We ran DFT-r2SCAN on Sr2ZnIrO6 in I4/m and found that its elastic constant (C11) is 235 GPa, its elastic constant (C12) is 87.5 GPa, its elastic constant (C13) is 125 GPa, its elastic constant (C33) is 204 GPa, its elastic constant (C44) is 27.5 GPa and its elastic constant (C66) is 52.0 GPa. We ran DFT-r2SCAN on Pd4B in C2/c and found that its elastic constant (C11) is 228 GPa, its elastic constant (C12) is 149 GPa, its elastic constant (C13) is 138 GPa, its elastic constant (C22) is 234 GPa, its elastic constant (C23) is 145 GPa and its elastic constant (C33) is 212 GPa. When C20H12Cl4N2O2 in P-1 is calculated with r2SCAN+rVV10, the elastic constant (C11) is 16.7 GPa, the elastic constant (C12) is 5.8 GPa, the elastic constant (C13) is 14.9 GPa, the elastic constant (C22) is 26.0 GPa, the elastic constant (C23) is 6.7 GPa and the elastic constant (C33) is 46.9 GPa. We ran r2SCAN+rVV10 on Zr2AsSe2 in R-3m and found that its elastic constant (C11) is 140 GPa, its elastic constant (C12) is 36.3 GPa, its elastic constant (C13) is 18.2 GPa, its elastic constant (C33) is 57.7 GPa, its elastic constant (C44) is 16.2 GPa and its elastic constant (C14) is -6.1 GPa. When Sc5Sb4Se in Immm is calculated with DFT-r2SCAN, the elastic constant (C11) is 126 GPa, the elastic constant (C12) is 26.2 GPa, the elastic constant (C13) is 62.7 GPa, the elastic constant (C22) is 169 GPa, the elastic constant (C23) is 25.3 GPa and the elastic constant (C33) is 131 GPa. When SrTeO3·H2O in P2_1/c is calculated with r2SCAN+rVV10, the elastic constant (C46) is -5.1 GPa. We ran DFT-r2SCAN on K3PdF6 in P21/c and found that its elastic constant (C46) is -1.2 GPa. We ran DFT-r2SCAN on Ta2O3(TeO3)2 in P2_1/c and found that its elastic constant (C46) is 2.7 GPa. When MnPt5 in C2/m is calculated with DFT-r2SCAN, the elastic constant (C44) is 58.6 GPa, the elastic constant (C55) is 84.9 GPa, the elastic constant (C66) is 88.8 GPa, the elastic constant (C15) is -4.1 GPa, the elastic constant (C25) is 5.0 GPa and the elastic constant (C35) is -4.9 GPa. When CaLaFeTaO6 in Pc is calculated with r2SCAN+U, the elastic constant (C44) is 80.7 GPa, the elastic constant (C55) is 63.8 GPa, the elastic constant (C66) is 51.9 GPa, the elastic constant (C15) is 17.4 GPa, the elastic constant (C25) is -1.6 GPa and the elastic constant (C35) is 1.6 GPa. We ran r2SCAN+U on MgZnV2O6 in Cm and found that its elastic constant (C11) is 152 GPa, its elastic constant (C12) is 83.2 GPa, its elastic constant (C13) is 54.1 GPa, its elastic constant (C22) is 194 GPa, its elastic constant (C23) is 108 GPa and its elastic constant (C33) is 153 GPa. We ran DFT-r2SCAN on Mg8Rh2Ag in C2/m and found that its elastic constant (C11) is 107 GPa, its elastic constant (C12) is 48.6 GPa, its elastic constant (C13) is 28.6 GPa, its elastic constant (C22) is 105 GPa, its elastic constant (C23) is 43.7 GPa and its elastic constant (C33) is 119 GPa.